First-principles data

CuSc2O3(TeO3) (P2_1/c); r2SCAN; formation energy: -2.35 eV/atom
Sc2Te2Se (Cmc2_1); r2SCAN+rVV10; formation energy: -1.60 eV/atom
BaFeTe3 (Cmce); r2SCAN; formation energy: -0.79 eV/atom
AlCrO2 (R-3m); HSE06; formation energy: -2.38 eV/atom